First-principles data

1. HfO2(-111) (monoclinic, hydroxylated, 2.3 terminal OH nm⁻² + 2.3 bridging OH nm⁻²), Cl atom (bonded to Hf of the surface) of reacted SOCl2 (split into ClOS (on Hf and O) and Cl (on Hf)), coverage = 0.76/nm2: HSE06 ΔSCF on r2SCAN+rVV10 geometries (remark: not checked against measurements; other products may be lower) core-level Cl 2p3/2 binding-energy shift (relative to Cl bonded to S in gaseous SOCl2) -3.25 eV
2. MoSi2 [I4/mmm, tetragonal], freestanding (110) thin film (t = 0.68 nm), thickness: 3 atomic layers, adsorbate: N (ordered, top side only), coverage: 5.6 atoms/nm²: r²SCAN height of N above the film's highest atom 0.92 Å, shortest distance from adsorbed N to Si 1.72 Å
3. the aqueous equilibrium [Ru(NH2OH)(H2O)5]²⁺ ⇌ [Ru(NH2OH)(OH)(H2O)4]⁺ + H⁺, ligand, in any protonation state: hydroxylamine: ωB97M-V/SMD//B3LYP-D4 with no outer waters and a literature proton hydration energy (remark: this method missed its lab check; the method's mean absolute error on like measurements is 4.1 log units) pKa at 25 °C 6.4, standard Gibbs energy of reaction at 25 °C 36.7 kJ/mol
4. thermal atomic layer deposition of CoAl on the Al/Co-terminated CoAl(110) surface using Co(Me-amd)2 followed by Al(CH3)3, doses: 10 Pa for 2 s then 100 Pa for 10 s, with 5 s purges, Me-amd: N,N'-dimethylacetamidinate: a mean-field microkinetic model on r2SCAN+rVV10//rev-vdW-DF2 (worse than guessing on published processes) (remark: this model missed its lab check; the model has no sink for the precursor's carbon, so any that stays limits growth; the precursor may be bound too weakly, as this method favours another spin; the slab's lower magnetic state isn't used; no growth of CoAl, with solid C favoured; that may be false, as this functional puts deposition too far uphill; not yet steady) net Al growth per cycle (200 °C) 0.00 atoms/nm², net Co growth per cycle (200 °C) 0.00 atoms/nm²
5. amorphous indium gallium zinc oxide with an atomic ratio of In:Ga:Zn = 3:1:2, Ga atom (bonded to 5 O; 3.18 Å from the defect) at an O vacancy holding one H (charge +1; as H on metal; the missing O was bonded to 2 In and 1 Ga; nearest metals In at 2.0 Å, In at 2.4 Å, Ga at 2.4 Å, Ga at 3.2 Å and Zn at 3.5 Å): r²SCAN (remark: not checked against measurements; a learned potential made the glass; without the cell's charged background, about 0.2 eV higher per unit of positive charge; with the core hole its sign may differ) initial-state Ga 1s binding-energy shift (relative to its element's mean in the defect-free film) 0.41 eV, initial-state Ga 1s binding-energy shift (relative to the same atom without the defect) 0.09 eV
6. Magnéli phase V5O9 [P-1]: RPBE//rev-vdW-DF2 (remark: not checked against measurements; open d shells are described poorly without a U) harmonic enthalpy of formation at 298 K (from solid V and O2 gas at 1 bar) -2.164 eV/atom
7. stack of pseudomorphic GaP on Si(001), interface (2): r²SCAN (remark: not checked against measurements) conduction band offset (CBM of GaP less that of Si) 0.36 eV
8. interstitial B in a stack of amorphous HfO2 between TiN(001) electrodes with 5.2 extra O per nm², interface #1, 2.4 Å from the electrode's outermost atomic layer, 8.6×10¹³/cm²: LAK (remark: one site in one model; includes a wider rearrangement of the stack; not checked against measurements) formation energy at the electrode's Fermi level (against α-rhombohedral B) -0.91 eV
9. low-density amorphous structure of InGaZnO4 at 5.24 grams per cubic centimetre, Zn atom (bonded to 4 O; 3.63 Å from the defect) at an O vacancy holding one H (charge +1; as H on metal; the missing O was bonded to 1 In, 1 Ga and 1 Zn; nearest metals Ga at 1.5 Å, Zn at 2.4 Å, In at 3.3 Å, Zn at 3.4 Å and Zn at 3.4 Å): r²SCAN (remark: not checked against measurements; a learned potential made the glass; without the cell's charged background, about 0.2 eV higher per unit of positive charge; with the core hole its sign may differ) initial-state Zn 1s binding-energy shift (relative to its element's mean in the defect-free film) 0.17 eV, initial-state Zn 1s binding-energy shift (relative to the same atom without the defect) 0.29 eV
10. gas-phase electron–RhOI collision process yielding the RhO⁺ fragment ion, a neutral I atom and 2 free electrons: B2GP-PLYP-D3(BJ)//ωB97X-D3(BJ) (remark: not checked against measurements) thermochemical threshold energy at 0 K 11.09 eV
11. BN* + * → B* + N* on Ir(211), with * a surface site: harmonic transition-state theory on r2SCAN+rVV10//rev-vdW-DF2 (remark: the same calculation in rev-vdW-DF2 missed its lab check on barriers; the barrier may be too low, as DFT didn't follow the whole path) log10 of the forward rate constant in s⁻¹ (200 °C) -0.6, log10 of the forward rate constant in s⁻¹ (300 °C) 1.8, log10 of the forward rate constant in s⁻¹ (400 °C) 3.4, log10 of the backward rate constant in s⁻¹ (300 °C, per site at unit coverages) 0.2
12. aqueous conversion of [TaO(C3H7NO2)(OH)3(H2O)] (distorted octahedral, singlet, ligand bound by 1 carboxyl O, protonated at amine N) to [TaO(C3H6NO2)(OH)2] (square pyramidal, singlet, ligand bound by 1 amine N and 1 carboxyl O), balanced by liquid water; ligand, in any protonation state: L-alaninate: LC-ωPBE-D3(BJ)/SMD//B3LYP-D4 with no outer waters (remark: not checked against measurements) standard Gibbs energy change at 25 °C -4.7 kJ/mol
13. gas-phase reaction AsH2(SH) → AsH + H2S: ωB97M-V//PBE0-D3(BJ) (remark: not checked against measurements; the products need a change of spin) activation enthalpy at 298 K (one step) 196.8 kJ/mol, Gibbs energy of activation at 298 K and 1 bar (one step) 195 kJ/mol, Gibbs energy of activation at 500 K and 1 bar (one step) 194 kJ/mol, Gibbs energy of activation at 700 K and 1 bar (one step) 193 kJ/mol
14. bare α-Al2O3 (0001) substrate, I atom (bonded to Al of the surface) of reacted HfI4 (split into HfI3 (on Al and O) and I (on Al)), coverage = 0.73/nm2: HSE06 ΔSCF on r2SCAN+rVV10 geometries (remark: its lab check passed, but had no case like this; other products may be lower) core-level I 3d5/2 binding energy (from the vacuum level of the adsorbate-free surface, calibrated to one measured line) 623.63 eV
15. Er-doped layered hexagonal GaN (25% of cation sites, layers held flat), σ = 0, single SQS configuration, Ga36Er12N48: r2SCAN+rVV10 mean Bader charge of Ga 1.65 e, mean Bader charge of Er 1.93 e, mean Bader charge of N -1.72 e
16. amorphous indium gallium zinc oxide with an atomic ratio of In:Ga:Zn = 1:2:1, O atom (bonded to 2 In and 2 Zn; 3.38 Å from the defect) at an O vacancy holding one H (charge -1; as H on metal; the missing O was bonded to 1 In, 2 Ga and 1 Zn; nearest metals Ga at 1.8 Å, In at 2.0 Å, In at 2.2 Å, Zn at 2.5 Å and In at 3.2 Å): r²SCAN (remark: not checked against measurements; a learned potential made the glass; the structure isn't a minimum in HSE06; metals trap two of the electrons, and in HSE06 such forms are almost never as stable as charge +1; without the cell's charged background, about 0.2 eV higher per unit of positive charge; with the core hole its sign may differ) initial-state O 1s binding-energy shift (relative to its element's mean in the defect-free film) -0.48 eV, initial-state O 1s binding-energy shift (relative to the same atom without the defect) -0.37 eV
17. gaseous Hf(NH2)2(NMe2)2, name: diamidobis(dimethylamido)hafnium: binary-encounter-Bethe (BEB) theory on Hartree-Fock orbitals with an ωB97M-V threshold (remark: not checked against measurements; Hartree-Fock's electronic state may differ from DFT's) total electron-impact ionization cross section at 50 eV 23.4 Å², total electron-impact ionization cross section at 70 eV 25.0 Å², total electron-impact ionization cross section at 100 eV 24.5 Å², total electron-impact ionization cross section at 200 eV 19.6 Å², total electron-impact ionization cross section at 500 eV 11.6 Å², total electron-impact ionization cross section at 1000 eV 7.03 Å²
18. rhombohedral InGaZnO4 (R3m) with Lu substituting for 25% of the Zn (3.1×10²¹ dopants per cm³), non-SOC calculation, crystal with distinct Ga and Zn layers, ordered array of charge-neutral dopants, undoped lattice constants from r2SCAN: r²SCAN (remark: the same calculation in HSE06 missed its lab check) theoretical change in the band gap (undoped host with as many electrons in jellium) -0.003 eV, rise of the absorption edge (undoped host with as many electrons in jellium) 1.999 eV, optical effective mass (undoped host with as many electrons in jellium) 0.656 m_e, unscreened plasma energy (undoped host with as many electrons in jellium) 2.54 eV
19. Cl interstitial in amorphous In-Ga-Zn-O (In:Ga:Zn = 2:2:1), EF at the CBM, referenced to ½Cl2: HISS (remark: a learned potential made the glass; not checked against measurements) standard deviation over sites of the formation energy (charge -1) 0.59 eV
20. wurtzite Al0.67Sc0.33N carrying Ti on the cation sublattice at 4.17% site occupancy and C on the anion sublattice at 4.17% site occupancy, σ = 0, monodomain, single SQS configuration, Al30Sc16Ti2C2N46: r2SCAN+rVV10 (remark: this method missed its lab check) piezoelectric constant d33 25.8 pm/V, piezoelectric constant d31 -9.0 pm/V, piezoelectric constant d15 -2.0 pm/V, piezoelectric constant d33,f of a clamped film (along c) 13.60 pm/V
21. CH2N(ads) on NbSi2(10-12) with Si termination: rev-vdW-DF2 (remark: the surface itself rearranges) shortest bond from adsorbate C to surface Nb 2.37 Å, shortest bond from adsorbate N to surface Si 1.79 Å, shortest bond from adsorbate N to surface Nb 2.20 Å, C-H bond length within the adsorbate 1.10 Å, C-N bond length within the adsorbate 1.39 Å
22. interstitial H in a stack of monoclinic HfO2(001) between TaN(001) electrodes, 3.3 Å inside the electrode from interface 1, 7.5×10¹³ per cm²: LAK (remark: one site in one model; includes a wider rearrangement of the stack; only its sign was checked against measurements) shift of the electron barrier (positive if the effective work function rises) 0.00 eV
23. wurtzite AlN:Mg,Zr (25 cation% Mg, 25 cation% Zr, dopants filling adjacent basal cation planes sequentially), no external stress, supercell composition Al24Mg12Zr12N48: r2SCAN+rVV10 static permittivity perpendicular to c (at fixed strain) 10.21, static permittivity along c (at fixed strain) 11.21
24. amorphous In-Ga-Zn oxide (In:Ga:Zn = 1:3:2), Zn atom (neighbours O at 1.92, 1.95 and 2.33 Å; H at 1.65 Å; nearest metal Zn at 2.90 Å; 1.65 Å from the defect) at an O vacancy holding one H (charge 0; as H on metal; the missing O was bonded to 1 In, 1 Ga and 1 Zn; nearest metals Zn at 1.8 Å, Ga at 1.8 Å, In at 2.5 Å, Ga at 3.1 Å and Zn at 3.2 Å): r²SCAN (remark: a learned potential made the glass; this form is never the stable one in HSE06) net s spin on the atom (in its PAW sphere) -0.002 electrons, net p spin on the atom (in its PAW sphere) 0.012 electrons, net d spin on the atom (in its PAW sphere) 0.015 electrons
25. gaseous Pd(allyl), name: (allyl)palladium: binary-encounter-Bethe (BEB) theory on Hartree-Fock orbitals with an ωB97M-V threshold (remark: not checked against measurements; Hartree-Fock's electronic state may differ from DFT's) electron-impact ionization rate coefficient (Maxwellian electrons, kT = 2 eV) 9.5e-16 m³/s, electron-impact ionization rate coefficient (Maxwellian electrons, kT = 3 eV) 5.1e-15 m³/s, electron-impact ionization rate coefficient (Maxwellian electrons, kT = 5 eV) 2.5e-14 m³/s, electron-impact ionization rate coefficient (Maxwellian electrons, kT = 10 eV) 1.1e-13 m³/s
26. t-Hf0.5Zr0.5O2 (110) slab in vacuum (P42/nmc, 6 cation layers), indexed on a 3.6 × 3.6 × 5.2 Å cell, Hf and Zr in alternate planes, in-plane lattice relaxed, with areas as cut, bare: r2SCAN+rVV10 (remark: not checked against measurements) lower principal in-plane strain from the bulk's lattice (positive if tensile) -2.23 %, higher principal in-plane strain from the bulk's lattice (positive if tensile) -0.82 %, energy gained by relaxing the in-plane lattice 24.5 meV per cation
27. atomic oxygen on Ru(0001) precovered with a monolayer of H at fcc hollow sites, adsorbate loading of 0.99 per nm²: r2SCAN+rVV10 (remark: at best metastable, as a reacted form is lower in r2SCAN+rVV10; a bond of the surface opens) shortest bond from adsorbate O to surface Ru 1.98 Å
28. TiO2 crystallized in the anatase phase, (100) film at +1% biaxial strain, space group Imma, the ideal anatase cell's axes, single domain at 0 K and fixed strain: LDA (remark: the same calculation in r2SCAN+rVV10 missed its lab check) permittivity between fields of ±1 MV/cm (normal to the film) 48.1, polarization induced by 1 MV/cm (normal to the film) 4.17 μC/cm², energy density stored at 1 MV/cm (normal to the film) 2.08 J/cm³
29. the aqueous oxidation of the Si-H bond of Si(SiH3)3-H (a cluster model of silicon) by peracetic acid, 3 further explicit waters, etchant at 1 mol/L, one-step oxidation: PBE0-D3(BJ)/SMD//B3LYP-D4 (remark: this method missed its lab check; the change with temperature is unreliable; B3LYP-D4 and ωB97M-V disagree, so the saddle may be misplaced) log10 of the Eyring rate per bond in s⁻¹ (80 °C, 1 mol/L of etchant) -5.3
30. reaction cyclo[C(CH2CH3)CH2CH2CHCH]* → EtCpH* + H* on Mo(110), EtCpH: 1-ethylcyclopentadiene: harmonic transition-state theory on r2SCAN+rVV10//rev-vdW-DF2 (remark: the same calculation in rev-vdW-DF2 missed its lab check on barriers) log10 of the forward rate constant in s⁻¹ (200 °C) 11.8, log10 of the forward rate constant in s⁻¹ (300 °C) 12.1, log10 of the forward rate constant in s⁻¹ (400 °C) 12.3, log10 of the backward rate constant in s⁻¹ (300 °C, per site at unit coverages) 6.4
31. ionizing collision of an electron with a free GeCl3I molecule producing GeCl3 + I⁺ + 2e: r2SCAN-D4//ωB97X-D3(BJ) (remark: not checked against measurements) thermochemical threshold energy at 0 K 12.81 eV
32. surface reaction Ta(CH3O)3(NH)* → Ta(CH3O)3* + NH* on the N termination of ε-phase TaN(10-11): harmonic transition-state theory on optB88-vdW//rev-vdW-DF2 (remark: the same calculation in rev-vdW-DF2 missed its lab check on barriers; the saddle has no imaginary mode on a rigid slab) log10 of the forward rate constant in s⁻¹ (200 °C) 8.0, log10 of the forward rate constant in s⁻¹ (300 °C) 9.0, log10 of the forward rate constant in s⁻¹ (400 °C) 9.6, log10 of the backward rate constant in s⁻¹ (300 °C, per site at unit coverages) 7.0